[r²SCAN+rVV10] isolated slab with 16 metal-atom layers built from bulk ferroelectric Pca21 ZrO2 in the (101) orientation, polar axis c, bare, faces named by its polarization as cut (remark: this method missed its lab check; the film left that phase as it relaxed, and what it became depends on the search): (d_13,14 − d_bulk)/d_bulk for cation planes numbered from the +P face = -3.9 %, (d_14,15 − d_bulk)/d_bulk for cation planes numbered from the +P face = 12.2 %, (d_15,16 − d_bulk)/d_bulk for cation planes numbered from the +P face = -18.1 %